Simulation summary

Compound; Theory; Remark; Result
a-Fe0.79B0.14W0.07; DFT (r2SCAN); a learned potential made the glass; "harmonic specific heat at 500 K 0.406 J/g·K; harmonic specific heat at 600 K 0.412 J/g·K"
melt-quenched amorphous Zr0.76Ta0.24O2.12; r2SCAN+rVV10; a learned potential made the glass; "harmonic specific heat at 100 K 0.157 J/g·K; harmonic specific heat at 150 K 0.244 J/g·K; harmonic specific heat at 200 K 0.311 J/g·K; harmonic specific heat at 250 K 0.361 J/g·K; harmonic specific heat at 300 K 0.398 J/g·K; harmonic specific heat at 400 K 0.445 J/g·K"
melt-quenched amorphous silicon calcium boron oxynitride (Ca/(Si+Ca+B) = 0.35, B/(Si+Ca+B) = 0.27, N/(N+O) = 0.19); r2SCAN+rVV10; a learned potential made the glass; "harmonic specific heat at 100 K 0.292 J/g·K; harmonic specific heat at 150 K 0.448 J/g·K; harmonic specific heat at 200 K 0.573 J/g·K; harmonic specific heat at 250 K 0.674 J/g·K; harmonic specific heat at 300 K 0.757 J/g·K; harmonic specific heat at 400 K 0.881 J/g·K"
melt-quenched amorphous Ta0.82Zr0.1Si0.08O2.41; r2SCAN+rVV10; a learned potential made the glass; "harmonic specific heat at 100 K 0.136 J/g·K; harmonic specific heat at 150 K 0.199 J/g·K; harmonic specific heat at 200 K 0.248 J/g·K; harmonic specific heat at 250 K 0.285 J/g·K; harmonic specific heat at 300 K 0.313 J/g·K; harmonic specific heat at 400 K 0.351 J/g·K"
melt-quenched amorphous In0.51Sn0.49Ox; r2SCAN+rVV10; a learned potential made the glass; "harmonic specific heat at 100 K 0.159 J/g·K; harmonic specific heat at 150 K 0.234 J/g·K; harmonic specific heat at 200 K 0.292 J/g·K; harmonic specific heat at 250 K 0.335 J/g·K; harmonic specific heat at 300 K 0.366 J/g·K; harmonic specific heat at 400 K 0.405 J/g·K"
melt-quenched amorphous Se0.64Ge0.24Ga0.12; r2SCAN+rVV10; a learned potential made the glass; "harmonic specific heat at 100 K 0.218 J/g·K; harmonic specific heat at 150 K 0.265 J/g·K; harmonic specific heat at 200 K 0.288 J/g·K; harmonic specific heat at 250 K 0.301 J/g·K; harmonic specific heat at 300 K 0.308 J/g·K; harmonic specific heat at 400 K 0.316 J/g·K"
melt-quenched amorphous Ge0.49S0.37Se0.14; r2SCAN+rVV10; a learned potential made the glass; "harmonic specific heat at 500 K 0.414 J/g·K; harmonic specific heat at 600 K 0.418 J/g·K"
amorphous Ta51Te49 oxide; r2SCAN+rVV10; a learned potential made the glass; "harmonic specific heat at 500 K 0.378 J/g·K; harmonic specific heat at 600 K 0.391 J/g·K"